Formula	Space group	Theory	Total magnetic moment per atom [μ_B/atom]
antiperovskite Rb3AuO	Pm-3m	HSE06	0.00
Li2CoO3	Immm	r2SCAN+U	0.00
KTa2S4	Pm	r2SCAN+rVV10	0.00
EuCuCl$_4$	Fddd, no. 70	r2SCAN+rVV10	1.00
CsAu2F7	C2	r²SCAN	0.00
KRh$_2$As$_2$	I4/mmm, no. 139	r2SCAN+rVV10	0.00
lithium fluoride	P4/mmm, no. 123	r²SCAN	0.00
TiGe$_2$TeF$_6$	P1, no. 1	r2SCAN+D4	0.00